crystal  method  remark  log10 per-collision reaction probability (HPL, 100 °C)  log10 per-collision reaction probability (HPL, 200 °C)  log10 per-collision reaction probability (HPL, 300 °C)  log10 per-collision reaction probability (HPL, 400 °C)
gas-phase protolysis WH2Cp2 + HI → WH2CpI + CpH  transition-state theory with Eckart tunneling on ωB97M-V//ωB97X-D3(BJ)  this method missed its lab check on rates  -16.7  -14.0  -12.2  -11.0